Relaxed structures from a DFT study of a free-standing 0.44 nm thick (10-10) film of Ta2N (P-3m1); 5 atomic layers, both faces Ta-terminated and cut 0.89 Å above the next Ta layer

They can include metastable forms, forms that only their symmetry keeps from distorting, and reference structures, such as a clean host or a free molecule. Many lattices were held, and may come from another functional.

A film (1 N and 4 Ta atoms), relaxed in PBEsol:
5
Lattice="3.0754 0 0 0 4.8955 0 0 0 18.6" pbc="T T F"
Ta 0 1.428 7.79
Ta 1.538 3.745 8.358
N 0 0 9.3
Ta 1.538 1.151 10.242
Ta 0 3.467 10.81

A film (1 N and 4 Ta atoms), relaxed in r2SCAN:
5
Lattice="3.0754 0 0 0 4.8955 0 0 0 18.6" pbc="T T F"
Ta 0 1.411 7.759
Ta 1.538 3.73 8.347
N 0 0 9.3
Ta 1.538 1.166 10.253
Ta 0 3.484 10.841
